{"formula": "an interstitial N2 molecule in amorphous Ga-Zn oxide (Ga:Zn = 1:1)", "case": "charge 0, as an N2 molecule, with N bonded to Zn at 2.33 Å, and N bonded to no metal", "xc": "r²SCAN", "remark": "a learned potential made the glass", "N-N bond length [Å]": 1.095, "highest harmonic wavenumber of the defect's atoms, with the host held [cm-1]": 2368, "mean Bader charge of that N [e]": -0.05}